Calculated properties

freestanding ZrO2 membrane with (100) faces and 6 cation layers, derived from the polar oIII polymorph (Pca2_1), polar axis c, 1×2 cell, bare, doped with 1 N for O and 1 F for O per 51 Å² cell, dopants in the middle layers by one-shot HSE06 on r2SCAN+rVV10 orbitals and geometries (remark: not checked against measurements; the doped film is only metastable; the k-mesh can miss a band edge) => depth of the valence band maximum below the higher of the two surface vacuum levels 8.22 eV, ionization energy (IE) on the side with the lower vacuum energy 8.08 eV, depth of the conduction band minimum below the higher of the two surface vacuum levels 3.27 eV, E_vac − E_CBM on the side where the vacuum level is lower 3.12 eV, computed energy gap (counting any surface states) 4.96 eV
antipolar o-Hf0.5Zr0.5O2 (010) film (Pbca, freestanding, 6 cation layers thick), indexed on a 10.0 × 5.2 × 5.1 Å cell, Hf and Zr in alternate planes, with 2 HF taken up on each face per 51 Å² cell by one-shot HSE06 on r2SCAN+rVV10 orbitals and geometries (remark: this method missed its lab check; sensitive to the arrangement of H; the k-mesh can miss a band edge) => ionisation potential from the bulk valence band maximum at the higher-vacuum-level face 8.59 eV, ionization energy from the bulk VBM at the surface with the lower vacuum level 8.51 eV
free-standing Hf0.5Zr0.5O2 slab (parent phase: monoclinic P21/c, orientation: (001), cation layers: 6), Hf and Zr in alternate planes, 2×1 cell, bare, doped with 1 La for Hf and 1 interstitial H per 53 Å² cell, dopants in the outermost cation layer at the face with the lower vacuum level before doping by one-shot HSE06 on r2SCAN+rVV10 orbitals and geometries (remark: not checked against measurements; the k-mesh can miss a band edge) => ionisation energy at the face with the higher vacuum level before doping 8.85 eV, ionization energy of the face with the lower pre-doping vacuum level 7.83 eV, electron affinity of the surface that had the higher vacuum level before doping 3.27 eV, EA of the face with the lower vacuum level before doping 2.25 eV, computed energy gap (counting any surface states) 5.58 eV
free-standing Hf0.5Zr0.5O2 slab (parent phase: monoclinic P21/c, orientation: (-111), cation layers: 6), Hf and Zr in alternate planes, 2×1 cell, bare, doped with 2 Y for Hf and 1 O vacancy per 88 Å² cell, dopants in the outermost cation layer by one-shot HSE06 on r2SCAN+rVV10 orbitals and geometries (remark: not checked against measurements; the k-mesh can miss a band edge) => ionisation potential of the dopant-side surface 7.05 eV, ionization energy at the surface far from the dopants 7.59 eV, electron affinity of the surface near the dopants 1.90 eV, electron affinity (E_vac − EC), far face 2.44 eV, computed energy gap (counting any surface states) 5.15 eV